First-principles data

- Mg at the Σ11 (113)[1-10] symmetric tilt grain boundary in fcc Al, one solute atom per 0.93 nm²: GGA-PBEsol (remark: the same calculation in r2SCAN missed its lab check) minimum segregation energy over all sites, relative to a substitutional site in bulk Al (negative if bound) -0.12 eV